Computed values

compound; symmetry; theory; result
Pb3MnTe4; #221; r²SCAN+rVV10; "density 7.64 g/cm³; energy relative to competing phases 89 meV atom⁻¹; cohesive energy 3.25 eV per atom"
Ga4TiO8; #12; HSE; "phonon thermal conductivity along a at 300 K from the BTE with HSE06 force constants 5.45 W/m-K; lattice contribution to the thermal conductivity along b at 300 K (Boltzmann transport, HSE06 hybrid functional) 17.26 W/m-K; HSE06 lattice thermal conductivity κ_lat in the c direction at 300 K from the phonon Boltzmann equation 7.73 W/m-K; phonon mean free path at which the normalized cumulative κL reaches 0.5 (BTE with HSE06, T = 300 K) 35.5 nm; mean phonon thermal conductivity κph at 300 K for isotopically pure material (Boltzmann transport, HSE06) 10.26 W/m-K; proportion of heat-carrying phonon scattering due to 4-phonon interactions at 300 K (Peierls-Boltzmann equation, HSE06 hybrid functional) 9.7 %"